Simulation summary

compound, space group, system, functional, remark, result, experimental value
HfO2, P42/nmc, "N substituting for O, under +1% of biaxial strain in the (001) plane, 12.5% N", PBE, -, lattice constant c 5.377 Å; mean distance from the doped site to its 2 nearest neighbours 2.143 Å; change in volume per atom 3.144 %, -
ZrMo2, I4_1/amd, "Zr-site Sc (Sc_Zr), 12.5% Sc doping, -0.8% biaxial strain in the (001) plane", PBEsol, "doubtful: differences from other cells or methods may come from unequal k-meshes, smearings or other settings", lattice constant c 7.597 Å; mean distance from the doped site to its 16 nearest neighbours 3.146 Å; change in volume per atom -0.259 %, -
tetragonal lead titanate, -, -, PBEsol, doubtful, lattice constant c 4.236 Å, "a = 3.902, c = 4.147 Å (tetragonal)"
hafnium titanate, I4_1/a, -, PBEsol, doubtful, lattice constant c 10.36 Å, -
TiMoS4, R3m, "S-site As (As_S) (site 2 of 4), 1 out of 16", r²SCAN+D3(BJ), doubtful, lattice constant c 35.78 Å, -
2H-tin disulfide, P-3m1, "S-site P (P_S), 12.5% P doping, -1.6% biaxial strain in the (0001) plane", PBE+D3(BJ), -, lattice constant c 5.552 Å; mean distance from the doped site to its 3 nearest neighbours 2.582 Å; change in volume per atom -5.898 %, -
InGa3Se4, P3m1, "In-site Si (Si_In), 1 out of 4", r²SCAN+D3(BJ), doubtful, lattice constant c 16.15 Å; change in volume per atom -1.156 %, -
InGa3Se2S2, P3m1, "Br substituting for Se (site 1 of 2), 12.5% Br", PBE+D3(BJ), doubtful, lattice constant c 15.77 Å, -